hexagonal Al₂Au₃Zr (P6₃/mmc, hexagonal); r2SCAN meta-GGA; interband ε2 (3 eV): 13; interband ε2 (5 eV): 8.4
hexagonal vanadium diboride; r2SCAN meta-GGA; interband ε2 (0.5 eV): 12; interband ε2 (0.75 eV): 21; interband ε2 (1 eV): 56; interband ε2 (1.25 eV): 46; interband ε2 (1.5 eV): 32; interband ε2 (2 eV): 14
orthorhombic AuPdLa₂ (Amm2, orthorhombic); r2SCAN meta-GGA; interband ε2 (3 eV): 9.8; interband ε2 (5 eV): 5.5
tetragonal Al₄Y₅Ca (P4/mmm, tetragonal); r2SCAN meta-GGA; interband ε2 (0.5 eV): 44; interband ε2 (0.75 eV): 46; interband ε2 (1 eV): 31; interband ε2 (1.25 eV): 30; interband ε2 (1.5 eV): 34; interband ε2 (2 eV): 23
hexagonal Laves phase Os₂Ho; r2SCAN meta-GGA; interband ε2 (3 eV): 20; interband ε2 (5 eV): 11
Ba3Al2SnSi (Imm2); r2SCAN meta-GGA; interband ε2 (0.5 eV): 5.5; interband ε2 (0.75 eV): 8.2; interband ε2 (1 eV): 11; interband ε2 (1.25 eV): 11; interband ε2 (1.5 eV): 12; interband ε2 (2 eV): 12
tetragonal PbPd₂Sm₂ (P4/mbm, tetragonal); r2SCAN meta-GGA; interband ε2 (0.5 eV): 62; interband ε2 (0.75 eV): 45; interband ε2 (1 eV): 33; interband ε2 (1.25 eV): 21; interband ε2 (1.5 eV): 20; interband ε2 (2 eV): 16
tetragonal Ga₂PdRuLi₄ (P4̄m2, tetragonal); r2SCAN meta-GGA; interband ε2 (3 eV): 8.2; interband ε2 (5 eV): 2.5
orthorhombic ordered In₁.₅Ga₀.₅Sn (Cmmm, orthorhombic); r2SCAN meta-GGA; interband ε2 (0.5 eV): 111; interband ε2 (0.75 eV): 74; interband ε2 (1 eV): 47; interband ε2 (1.25 eV): 43; interband ε2 (1.5 eV): 46; interband ε2 (2 eV): 27
orthorhombic SnIrLa₂ (Cmcm, orthorhombic); r2SCAN meta-GGA; interband ε2 (3 eV): 13; interband ε2 (5 eV): 9.9
cubic Ni₆W₆C (Fd3̄m, cubic); r2SCAN meta-GGA; interband ε2 (0.5 eV): 136; interband ε2 (0.75 eV): 94; interband ε2 (1 eV): 57; interband ε2 (1.25 eV): 48; interband ε2 (1.5 eV): 39; interband ε2 (2 eV): 29
tetragonal Rh₅TaMg₂B₂ (P4/mbm, tetragonal); r2SCAN meta-GGA; interband ε2 (0.5 eV): 58; interband ε2 (0.75 eV): 36; interband ε2 (1 eV): 26; interband ε2 (1.25 eV): 20; interband ε2 (1.5 eV): 18; interband ε2 (2 eV): 17
orthorhombic In₃Mg₂Ca₃ (Immm, orthorhombic); r2SCAN meta-GGA; interband ε2 (3 eV): 10; interband ε2 (5 eV): 3.7
Y3Mg3PdCuAg (P-6); r2SCAN meta-GGA; interband ε2 (3 eV): 8.0; interband ε2 (5 eV): 4.9
tetragonal ZnPtLaGe₂ (P4/nmm, tetragonal); r2SCAN meta-GGA; interband ε2 (3 eV): 16; interband ε2 (5 eV): 7.2
tetragonal AlPdIrTi (I4̄m2, tetragonal); r2SCAN meta-GGA; interband ε2 (0.5 eV): 29; interband ε2 (0.75 eV): 28; interband ε2 (1 eV): 26; interband ε2 (1.25 eV): 31; interband ε2 (1.5 eV): 33; interband ε2 (2 eV): 22
tetragonal AgPt₄Fe (P4/mmm, tetragonal); r2SCAN meta-GGA; interband ε2 (3 eV): 11; interband ε2 (5 eV): 5.5
orthorhombic Sn₂PdMg₄ (Cmmm, orthorhombic); r2SCAN meta-GGA; interband ε2 (0.5 eV): 60; interband ε2 (0.75 eV): 63; interband ε2 (1 eV): 32; interband ε2 (1.25 eV): 18; interband ε2 (1.5 eV): 14; interband ε2 (2 eV): 16
tetragonal RhNiTi₆ (I4/mmm, tetragonal); r2SCAN meta-GGA; interband ε2 (0.5 eV): 87; interband ε2 (0.75 eV): 63; interband ε2 (1 eV): 46; interband ε2 (1.25 eV): 41; interband ε2 (1.5 eV): 33; interband ε2 (2 eV): 19
Ca8PdIn2 (C2/m); r2SCAN meta-GGA; interband ε2 (0.5 eV): 45; interband ε2 (0.75 eV): 36; interband ε2 (1 eV): 35; interband ε2 (1.25 eV): 25; interband ε2 (1.5 eV): 19; interband ε2 (2 eV): 11
tetragonal GaZn₆Cu (P4/mmm, tetragonal); r2SCAN meta-GGA; interband ε2 (0.5 eV): 169; interband ε2 (0.75 eV): 97; interband ε2 (1 eV): 43; interband ε2 (1.25 eV): 21; interband ε2 (1.5 eV): 14; interband ε2 (2 eV): 6.9
orthorhombic ordered Hf₁.₅Zr₁.₅In (Pmmm, orthorhombic); r2SCAN meta-GGA; interband ε2 (0.5 eV): 59; interband ε2 (0.75 eV): 60; interband ε2 (1 eV): 56; interband ε2 (1.25 eV): 40; interband ε2 (1.5 eV): 30; interband ε2 (2 eV): 21
orthorhombic Co₂MoTa₃ (Fmm2, orthorhombic); r2SCAN meta-GGA; interband ε2 (3 eV): 23; interband ε2 (5 eV): 14
orthorhombic PdSc₂ (Pnma, orthorhombic); r2SCAN meta-GGA; interband ε2 (0.5 eV): 64; interband ε2 (0.75 eV): 36; interband ε2 (1 eV): 23; interband ε2 (1.25 eV): 23; interband ε2 (1.5 eV): 23; interband ε2 (2 eV): 15
tetragonal Pd₄B (I4₁/amd, tetragonal); r2SCAN meta-GGA; interband ε2 (3 eV): 9.4; interband ε2 (5 eV): 6.2
monoclinic In₂Ca₃Ge₄ (C2/m, monoclinic); r2SCAN meta-GGA; interband ε2 (3 eV): 22; interband ε2 (5 eV): 6.6
monoclinic BaBiC₂O₆ (C2/c, monoclinic); r2SCAN meta-GGA; interband ε2 (0.5 eV): 0.05; interband ε2 (0.75 eV): 0.01; interband ε2 (1 eV): 0.01; interband ε2 (1.25 eV): 0.01; interband ε2 (1.5 eV): 0.01; interband ε2 (2 eV): 0.01
Pt5AgAs (P4/mmm); r2SCAN meta-GGA; interband ε2 (0.5 eV): 73; interband ε2 (0.75 eV): 43; interband ε2 (1 eV): 40; interband ε2 (1.25 eV): 34; interband ε2 (1.5 eV): 38; interband ε2 (2 eV): 23
hexagonal Sr₃Ba₂Ge₃Si₄ (P6̄2m, hexagonal); r2SCAN meta-GGA; interband ε2 (0.5 eV): 18; interband ε2 (0.75 eV): 17; interband ε2 (1 eV): 7.6; interband ε2 (1.25 eV): 7.6; interband ε2 (1.5 eV): 12; interband ε2 (2 eV): 8.1
CaLa2Ni (Cmcm); r2SCAN meta-GGA; interband ε2 (0.5 eV): 55; interband ε2 (0.75 eV): 38; interband ε2 (1 eV): 30; interband ε2 (1.25 eV): 26; interband ε2 (1.5 eV): 26; interband ε2 (2 eV): 19
monoclinic Al₃ZnMg₂ (Cm, monoclinic); r2SCAN meta-GGA; interband ε2 (3 eV): 14; interband ε2 (5 eV): 2.1
MnRh4Zn3 (Pmmm); r2SCAN meta-GGA; interband ε2 (3 eV): 14; interband ε2 (5 eV): 6.4